First-principles data

Q: What does hybrid DFT (HSE06) give for NaLi₂Sc₃N₃Cl₃ (Cm) (remark: doubtful: it includes the strain energy of another functional's geometry)?
A: The enthalpy of mixing ΔH_mix from the R3m end members NaScNCl and LiScNCl is 3.952 meV per atom.

Q: What does hybrid DFT (HSE06) give for Na₂LiSc₃N₃Cl₃ (Cm) (remark: doubtful: it includes the strain energy of another functional's geometry)?
A: The enthalpy of mixing ΔH_mix from the R3m end members NaScNCl and LiScNCl is -0.841 meV per atom.